Calculated properties

According to HISS, the (100) facet of orthorhombic Zn<sub>2</sub>CdTe<sub>3</sub> in Cmc2<sub>1</sub> (19.7 Å thin film) has an IP of 6.02 eV.
At the TASK level, the (11-20) facet of rhombohedral Mg<sub>2</sub>Cd<sub>3</sub>SeTe<sub>4</sub> in R3m (4.5 Å thin film) shows an IP of 5.95 eV.
At the optB88-vdW level, the (010) facet of monoclinic SrScCuTe<sub>3</sub> in P2<sub>1</sub>/m (6.3 Å thin film) shows an IP of 4.27 eV.
According to r2SCAN+D4, the (010) surface of InGa2As2Sb in Cm (8.4 Å film) has an IP of 5.05 eV.
At the hybrid DFT (HSE06) level, the (010) facet of monoclinic SrCa<sub>4</sub>S<sub>5</sub> in C2/m (8.1 Å thin film) shows an IP of 5.04 eV.
According to HSEsol, the (11-20) facet of rhombohedral SrIn<sub>2</sub>P<sub>2</sub> in R-3m (6.1 Å thin film) has an IP of 3.86 eV.
According to hybrid DFT (HSE06), the (111) surface of vacancy-ordered double perovskite Rb2ZrCl6 in Fm-3m (17.5 Å film) has an IP of 7.86 eV.
According to hybrid DFT (HSE06), selenium on the bromine site in a sheet of Sc<sub>2</sub>O<sub>2</sub>ClBr (sublattice concentration 1/4) (remark: doubtful) has an IP of 7.46 eV.